Simulation summary

Calculations on the band of the antisymmetric deformation of GeH3 bonded to Si (mixed with the antisymmetric deformation of GeH3 bonded to Ge; 2 modes per cell) at the reacting site after the step Ge2H6(g) → GeH3* + GeH3* (at the two atoms of one dimer (bare Si and bare Ge)) on otherwise H-covered Si(001)-2×1 (2.4 nm² cell) with DFT (PBEsol) (remark: not checked against measurements; the product may have lower forms; rough, from few k-points) yield an infrared intensity (per cell, summed over both in-plane directions) of 49 km/mol.
With HSE06-D3(BJ)//r2SCAN+rVV10 with a ωB97M-V cluster correction, we obtain for the etch step (*N)2(*NH)Si(CF3) + HCl(g) → (*N)2(*NH)SiCl + CHF3(g) (HCl replacing CF3) on β-Si3N4(0001) (NH2: 6.0 nm⁻², NH: 6.0 nm⁻²) (in-plane cell area of 1.50 nm²) (remark: not checked against measurements; a proton is already shared or passed in the adsorbed state) an adsorption energy before reaction (negative if bound) of -0.99 eV.
Calculations on Zr_Ga-V_Ga in β-Ga2O3 (C2/m) (4-fold O-coordinated Ga site (mean distance 1.84 Å) and 4-fold O-coordinated Ga site (mean distance 1.84 Å), total magnetic moment 2 μB for q = +2 and 1 μB for q = +1) with HSE06 + one-dimensional multiphonon theory (remark: the same atoms are lower as another defect; one charge is never the lowest (negative U); the pair isn't bound at some charges; the carrier changes its orbital on the way; one vibration describes it poorly; the host also self-traps holes; from an extrapolated curve; other routes probably dominate; the repulsion is overstated; such values missed their lab check badly, and real capture can be far faster) yield a direct multiphonon capture cross-section at 300 K (hole capture at charge +1) of 8.2e-21 cm², a direct multiphonon capture cross-section at 150 K (hole capture at charge +1) of 2.1e-22 cm², a direct multiphonon capture cross-section at 450 K (hole capture at charge +1) of 4.6e-20 cm², a direct multiphonon capture coefficient at 300 K (hole capture at charge +1) of 5e-14 cm³/s and an activation energy of the capture cross-section near 300 K (hole capture at charge +1) of 0.12 eV.
With r2SCAN with semicore states, we obtain for an O atom (bonded to 2 In and 2 Zn at 1.93 to 2.26 Å) in amorphous In-Zn-O with In:Zn = 1:2 (melt-quench model no. 5, without defects) (remark: such values missed their lab check; a learned potential made the glass) a quadrupole coupling C_Q of ¹⁷O of 2.67 MHz.